Calculated properties

Ga₄In₄As₇P (Pm) was studied in revTPSS (remark: doubtful: it includes the strain energy of another functional's geometry), where its mixing enthalpy with respect to Amm2 InGaAs₂ and Amm2 InGaP₂ equals 3.443 meV atom⁻¹.